* VCrRu2 in No. 123: RPA@PBEsol (remark: doubtful: it includes the strain energy of another functional's geometry) mixing enthalpy with respect to Pm-3m VRu and Pm-3m CrRu -38.82 meV/atom